CSi3 (P-4m2) by DFT-PBEsol => formation energy 0.2 eV per atom
Pd6CoAl2 (Fmmm) by DFT (LDA) (remark: not the ground state; doubtful: it includes the strain energy of another functional's geometry) => formation energy -0.5 eV per atom
PbIn2SnO6 (R-3), under 6 GPa by TM => electron effective mass 0.29 electron masses
Ca2Au4GaGe3 (P-4m2) by DFT-PBEsol => density of states within about 0.2 eV of the Fermi level 0.404 states/eV per atom
SnZr3S4Se4 (P3m1) by GFN1-xTB (tight binding) (remark: doubtful: it relaxed to a cell whose proportions differ from the given one's by over 8%) => lowest optical phonon at the zone centre (negative if imaginary) 60.31 cm⁻¹
BaCu2Bi4 (Cmmm) by r²SCAN+D3(BJ) (remark: doubtful) => density of states within about 0.2 eV of the Fermi level 0.407 states/eV per atom
Ag2CdSiSSe3 (Cm) by DFT-r2SCAN => volume 25 Å³ per atom
Mo2Al3 (I4/mmm), +2.4% biaxial strain in the (001) plane, other dimensions held by rSCAN => density of states within about 0.2 eV of the Fermi level 0.462 states/eV per atom
Pb3Zn4S3Te4 (R3m) by DFT-r2SCAN => density 5.791 g/cm³, mean distance to the nearest neighbour 2.635 Å, lattice constant a 4.128 Å, lattice constant c 86.86 Å, mean distance from the Pb site to its 4 nearest neighbours 3.075 Å
KNaCu2S2 (Cm) by DFT-HSE06 => calculated band gap 1.4 eV
Pt5Al (P4/mmm) by rev-vdW-DF2 => density of states within about 0.2 eV of the Fermi level 1.125 states/eV per atom
Pb5Ge4Si7 (Pm) by DFT-r2SCAN => lattice constant a 7.069 Å, lattice constant b 4.004 Å, lattice constant c 14.69 Å, density 6.096 g/cm³, mean distance to the nearest neighbour 2.508 Å, β of the conventional cell 93.66 °